Calculated properties

wurtzite AlN with 25% La on the cation sublattice, the La atoms occupying only every other basal plane, unstrained single-domain Al36La12N48 supercell
functional: r²SCAN
remark: the same calculation in r2SCAN+rVV10 missed its lab check
piezoelectric coefficient d33: 3.6 pm/V
piezoelectric coefficient d31: -2.0 pm/V
piezoelectric coefficient d15: -20.8 pm/V
effective piezoelectric coefficient d33,f of a clamped film along c: 2.18 pm/V

AlN (wurtzite), Zn content 4.17% and Sn content 4.17% of cation sites, fully relaxed, single Al44Zn2Sn2N48 SQS, single domain
functional: r2SCAN+rVV10
remark: this method missed its lab check
piezoelectric coefficient d33: 5.2 pm/V
piezoelectric coefficient d31: -2.2 pm/V
piezoelectric coefficient d15: -3.0 pm/V
effective piezoelectric coefficient d33,f of a clamped film along c: 3.98 pm/V

V- and N-doped o-ZrO2 (Pca2₁), V on 12.5% of cation sites and N on 6.25% of anion sites, unstressed, one Zr28V4O60N4 special quasi-random structure, single-domain, long axis labelled 1, positive 3 along the polarization relative to the fluorite parent phase
functional: r²SCAN
remark: not checked against measurements; the polar phase is strongly distorted; a more distorted form of the stress-free polar phase is lower
piezoelectric coefficient d33: -2.7 pm/V
piezoelectric coefficient d31: -7.2 pm/V
piezoelectric coefficient d32: -0.3 pm/V
piezoelectric coefficient d15: -8.4 pm/V
piezoelectric coefficient d24: 12.2 pm/V
effective piezoelectric coefficient d33,f of a clamped film along c: -4.31 pm/V

non-centrosymmetric orthorhombic HfO2 (Pca2_1) with a cation-site Al fraction of 12.5%, a compensating O-site vacancy fraction of 3.12% and the dopants filling neighbouring cation sheets one at a time perpendicular to the a direction, 0 GPa, relaxed Hf28Al4O62 supercell, single domain, 1-axis on the long axis, 3-axis on the polarization vector as defined from cubic fluorite
functional: r²SCAN
remark: not checked against measurements; the polar phase is strongly distorted; uncertain, as one strain is very soft
piezoelectric coefficient d33: -4.3 pm/V
piezoelectric coefficient d31: -10.1 pm/V
piezoelectric coefficient d32: 0.0 pm/V
piezoelectric coefficient d15: -7.2 pm/V
piezoelectric coefficient d24: 6.6 pm/V

polar orthorhombic (Pca21) Hf0.5Zr0.5O2 with N on 6.25% of the anion sites and compensating vacancies on 3.12% of the O sites, unstressed, one Hf16Zr16O58N4 special quasi-random structure, single-domain, long axis labelled 1, positive 3 along the polarization relative to the fluorite parent phase
functional: r²SCAN
remark: not checked against measurements; functionals disagree widely
piezoelectric coefficient d33: 0.4 pm/V
effective piezoelectric coefficient d33,f of a clamped film along c: -0.63 pm/V

AlN (wurtzite), Zn content 6.25% and W content 2.08% of cation sites, fully relaxed, single Al44Zn3WN48 SQS, single domain
functional: r2SCAN+rVV10
remark: this method missed its lab check
piezoelectric coefficient d33: 5.8 pm/V
piezoelectric coefficient d31: -2.3 pm/V
piezoelectric coefficient d15: -2.6 pm/V
effective piezoelectric coefficient d33,f of a clamped film along c: 4.39 pm/V

Al0.75Sc0.25N (wurtzite), Ca content 8.33% and Zr content 8.33% of cation sites, fully relaxed, single Al28Sc12Zr4Ca4N48 SQS, single domain
functional: HSE
remark: the same calculation in r2SCAN+rVV10 missed its lab check
piezoelectric coefficient d33: 28.5 pm/V
piezoelectric coefficient d31: -10.4 pm/V
piezoelectric coefficient d15: -2.8 pm/V
effective piezoelectric coefficient d33,f of a clamped film along c: 14.13 pm/V

polar orthorhombic (Pca21) HfO2 with Ga on 18.8% of the cation sites and compensating vacancies on 4.69% of the O sites, stress-free, one quasi-random Hf26Ga6O61 cell, single domain, axis 1 the long one and 3 along the polarization as counted from fluorite
functional: GGA-PBEsol
remark: not checked against measurements
piezoelectric coefficient d33: -3.8 pm/V
piezoelectric coefficient d31: -1.1 pm/V
piezoelectric coefficient d32: -1.8 pm/V
piezoelectric coefficient d15: -0.9 pm/V
piezoelectric coefficient d24: 6.6 pm/V
effective piezoelectric coefficient d33,f of a clamped film along c: -4.67 pm/V

wurtzite Zn0.67Mg0.33O with Al on 4.17% of the cation sites and compensating vacancies on 2.08% of the cation sites, stress-free, one quasi-random Zn29Mg16Al2O48 cell, single domain
functional: r²SCAN
remark: the same calculation in r2SCAN+rVV10 missed its lab check
piezoelectric coefficient d33: 15.0 pm/V
piezoelectric coefficient d31: -6.7 pm/V
piezoelectric coefficient d15: -10.3 pm/V
effective piezoelectric coefficient d33,f of a clamped film along c: 7.74 pm/V

wurtzite AlN with 12.5% B on the cation sublattice, fully relaxed, single Al42B6N48 SQS, single domain
functional: GGA-PBEsol
remark: the same calculation in r2SCAN+rVV10 missed its lab check
piezoelectric coefficient d33: 5.0 pm/V
piezoelectric coefficient d31: -2.1 pm/V
piezoelectric coefficient d15: -2.1 pm/V
effective piezoelectric coefficient d33,f of a clamped film along c: 3.77 pm/V

cation-codoped polar orthorhombic ZrO2 containing Ga (6.25% of cation sites) and Nb (6.25% of cation sites), unstressed, one Zr28Ga2Nb2O64 special quasi-random structure, single-domain, long axis labelled 1, positive 3 along the polarization relative to the fluorite parent phase
functional: HSE
remark: not checked against measurements
piezoelectric coefficient d33: -1.9 pm/V
piezoelectric coefficient d31: -10.2 pm/V
piezoelectric coefficient d32: -2.8 pm/V
piezoelectric coefficient d15: -8.5 pm/V
piezoelectric coefficient d24: 10.1 pm/V
effective piezoelectric coefficient d33,f of a clamped film along c: -4.68 pm/V

wurtzite AlN with Er on 16.7% of the cation sites, stress-free, one quasi-random Al40Er8N48 cell, single domain
functional: GGA-PBEsol
remark: the same calculation in r2SCAN+rVV10 missed its lab check
piezoelectric coefficient d33: 11.3 pm/V
piezoelectric coefficient d31: -4.7 pm/V
piezoelectric coefficient d15: -4.0 pm/V
effective piezoelectric coefficient d33,f of a clamped film along c: 7.08 pm/V

wurtzite Ga0.75Sc0.25N with Gd on 2.08% of the cation sites, stress-free, one quasi-random Ga35Sc12GdN48 cell, single domain
functional: r²SCAN
remark: the same calculation in r2SCAN+rVV10 missed its lab check
piezoelectric coefficient d33: 9.0 pm/V
piezoelectric coefficient d31: -3.6 pm/V
piezoelectric coefficient d15: -3.4 pm/V
effective piezoelectric coefficient d33,f of a clamped film along c: 5.73 pm/V

GaN (wurtzite), Mg content 6.25% and Mo content 2.08% of cation sites, fully relaxed, single Ga44Mg3MoN48 SQS, single domain
functional: HSE
remark: the same calculation in r2SCAN+rVV10 missed its lab check
piezoelectric coefficient d33: 3.0 pm/V
piezoelectric coefficient d31: -1.5 pm/V
piezoelectric coefficient d15: -2.9 pm/V
effective piezoelectric coefficient d33,f of a clamped film along c: 2.19 pm/V

ZnO (wurtzite), Li content 8.33% and B content 8.33% of cation sites, fully relaxed, single Zn40Li4B4O48 SQS, single domain
functional: GGA-PBEsol
remark: the same calculation in r2SCAN+rVV10 missed its lab check
piezoelectric coefficient d33: 12.2 pm/V
piezoelectric coefficient d31: -5.6 pm/V
piezoelectric coefficient d15: -11.8 pm/V
effective piezoelectric coefficient d33,f of a clamped film along c: 7.18 pm/V

wurtzite AlN with 8.33% La on the cation sublattice, the La atoms occupying only every other basal plane, unstrained single-domain Al44La4N48 supercell
functional: r2SCAN+rVV10
remark: this method missed its lab check
piezoelectric coefficient d33: 4.7 pm/V
piezoelectric coefficient d31: -2.2 pm/V
piezoelectric coefficient d15: -5.2 pm/V
effective piezoelectric coefficient d33,f of a clamped film along c: 3.50 pm/V

Pca21-phase Hf0.5Zr0.5O2 doped with 3.12% La and 3.12% Al (cation-site basis) and containing 1.56% compensating O vacancies (O-site basis), unstressed, one Hf15Zr15LaAlO63 special quasi-random structure, single-domain, long axis labelled 1, positive 3 along the polarization relative to the fluorite parent phase
functional: DFT-LDA
remark: not checked against measurements
piezoelectric coefficient d33: -4.3 pm/V
piezoelectric coefficient d31: -0.5 pm/V
piezoelectric coefficient d32: -3.1 pm/V
piezoelectric coefficient d15: -1.7 pm/V
piezoelectric coefficient d24: 6.5 pm/V
effective piezoelectric coefficient d33,f of a clamped film along c: -5.49 pm/V

AlN (wurtzite), B content 16.7% and Y content 16.7% of cation sites, fully relaxed, single Al32B8Y8N48 SQS, single domain
functional: HSE
remark: the same calculation in r2SCAN+rVV10 missed its lab check
piezoelectric coefficient d33: 10.1 pm/V
piezoelectric coefficient d31: -4.4 pm/V
piezoelectric coefficient d15: -3.7 pm/V
effective piezoelectric coefficient d33,f of a clamped film along c: 6.55 pm/V

Pca21-phase Hf0.5Zr0.5O2 doped with 12.5% Al and 6.25% Ti (cation-site basis) and containing 3.12% compensating O vacancies (O-site basis), unstressed, one Hf13Zr13Al4Ti2O62 special quasi-random structure, single-domain, long axis labelled 1, positive 3 along the polarization relative to the fluorite parent phase
functional: GGA-PBEsol
remark: not checked against measurements; a more distorted form of the stress-free polar phase is lower; uncertain, as one strain is very soft
piezoelectric coefficient d33: -6.2 pm/V
piezoelectric coefficient d31: -7.7 pm/V
piezoelectric coefficient d32: 1.3 pm/V
piezoelectric coefficient d15: -13.0 pm/V
piezoelectric coefficient d24: 5.1 pm/V

Pca2₁ HfO2 with 9.38% Ce on the cation sites, unstressed, one Hf29Ce3O64 special quasi-random structure, single-domain, long axis labelled 1, positive 3 along the polarization relative to the fluorite parent phase
functional: DFT-LDA
remark: not checked against measurements
piezoelectric coefficient d33: -3.2 pm/V
piezoelectric coefficient d31: -1.0 pm/V
piezoelectric coefficient d32: -1.5 pm/V
piezoelectric coefficient d15: -1.0 pm/V
piezoelectric coefficient d24: 8.2 pm/V
effective piezoelectric coefficient d33,f of a clamped film along c: -4.12 pm/V

polar orthorhombic (Pca21) ZrO2 with Gd on 12.5% of the cation sites and Nb on 12.5% of the cation sites, stress-free, one quasi-random Zr24Gd4Nb4O64 cell, single domain, axis 1 the long one and 3 along the polarization as counted from fluorite
functional: r2SCAN+rVV10
remark: not checked against measurements; uncertain, as one strain is very soft
piezoelectric coefficient d33: -4.7 pm/V
piezoelectric coefficient d31: -6.0 pm/V
piezoelectric coefficient d32: -3.5 pm/V
piezoelectric coefficient d15: -4.5 pm/V
piezoelectric coefficient d24: 11.1 pm/V

Pca21-phase ZrO2 doped with 12.5% Al and 6.25% Ge (cation-site basis) and containing 3.12% compensating O vacancies (O-site basis), unstressed, one Zr26Al4Ge2O62 special quasi-random structure, single-domain, long axis labelled 1, positive 3 along the polarization relative to the fluorite parent phase
functional: DFT-LDA
remark: not checked against measurements; the polar phase is strongly distorted; uncertain, as one strain is very soft
piezoelectric coefficient d33: -6.5 pm/V
piezoelectric coefficient d31: -0.2 pm/V
piezoelectric coefficient d32: -3.6 pm/V
piezoelectric coefficient d15: 9.4 pm/V
piezoelectric coefficient d24: 21.9 pm/V

wurtzite Al0.83Sc0.17N with 4.17% Lu on the cation sublattice, fully relaxed, single Al38Sc8Lu2N48 SQS, single domain
functional: DFT-LDA
remark: the same calculation in r2SCAN+rVV10 missed its lab check
piezoelectric coefficient d33: 14.1 pm/V
piezoelectric coefficient d31: -5.4 pm/V
piezoelectric coefficient d15: -3.3 pm/V
effective piezoelectric coefficient d33,f of a clamped film along c: 8.46 pm/V

Pca21-phase HfO2 doped with 6.25% Al and 3.12% Si (cation-site basis) and containing 1.56% compensating O vacancies (O-site basis), unstressed, one Hf29Al2SiO63 special quasi-random structure, single-domain, long axis labelled 1, positive 3 along the polarization relative to the fluorite parent phase
functional: HSE
remark: not checked against measurements; the polar phase is strongly distorted; uncertain, as one strain is very soft
piezoelectric coefficient d33: -3.0 pm/V
piezoelectric coefficient d31: -6.4 pm/V
piezoelectric coefficient d32: -0.4 pm/V
piezoelectric coefficient d15: -36.4 pm/V
piezoelectric coefficient d24: 9.1 pm/V